compound & system & theory & lowest optical-branch frequency at the BZ center (negative for an imaginary mode) [1/cm] \\
\hline
gallium monoselenide & nanosheet, +1.6% in-plane biaxial strain & DFT-PBEsol & 53.26 \\